Simulation summary

* Au₅Sn in contact with α-Ga₂O₃(0001): r2SCAN with HSE06 band edges (remark: this method failed its lab check) electron barrier 1.63 eV, hole barrier 3.00 eV
* ML Sb₂Te₃ contacted by Pd(110): r2SCAN+rVV10 with HSE06 band edges (remark: the sheet didn't stay whole; this method failed a lab check: a barrier's change between two contacts, against spectra) electron barrier 0.206 eV, hole barrier 0.528 eV
* Au₃In in contact with AlGaAs₂(110): r2SCAN with HSE06 band edges (remark: this method failed its lab check) electron barrier 1.12 eV, hole barrier 0.62 eV
* Al(100) [Fm3̄m]/In₄Te₃(010) [Pnnm] interface: r2SCAN+rVV10 with HSE06 band edges (remark: this method failed a lab check: a barrier's change between two metals on one substrate) electron barrier 0.33 eV, hole barrier 0.14 eV